Computed values

crystal & symmetry & method & remark & energy relative to the composition-weighted average of W$_2$S$_3$Se and W$_2$S$_3$Te in their Pm forms [meV per atom] \\
\hline
monoclinic W$_4$S$_6$TeSe & Cm & r2SCAN+rVV10 & doubtful: it includes the strain energy of another functional's geometry & 0.641 \\